Simulation summary

wurtzite GaP (P63mc); r²SCAN+rVV10; relative energy of the rock-salt form: 454 meV per atom
lithium chloride (P6_3mc, #186); r²SCAN+rVV10; relative energy of the rock-salt form: -19 meV per atom